Simulation summary

binary-encounter-Bethe (BEB) theory on G0W0 levels//ωB97X-D3(BJ) gives gaseous SnCl2(OtBu) (name: (tert-butoxo)dichlorotin) (remark: not checked against measurements) a total electron-impact ionization cross section at 70 eV of 23.8 Å², a total electron-impact ionization cross section at 100 eV of 22.9 Å², a total electron-impact ionization cross section at 200 eV of 17.9 Å², a total electron-impact ionization cross section at 500 eV of 10.4 Å² and a total electron-impact ionization cross section at 1000 eV of 6.23 Å².

binary-encounter-Bethe (BEB) theory on G0W0 levels//ωB97X-D3(BJ) predicts that gaseous SiF3(NEtMe) (name: (ethylmethylamino)trifluorosilane) (remark: not checked against measurements) has a total electron-impact ionization cross section at 70 eV of 15.6 Å², a total electron-impact ionization cross section at 100 eV of 15.9 Å², a total electron-impact ionization cross section at 200 eV of 13.4 Å², a total electron-impact ionization cross section at 500 eV of 8.31 Å² and a total electron-impact ionization cross section at 1000 eV of 5.15 Å².